We ran r²SCAN on CeNp5S6 (C2/m) and found that its cell volume per atom is 23 A^3/atom.
When CaLa3Al8 (R3m) is calculated with r²SCAN, the cell volume per atom is 22 A^3/atom.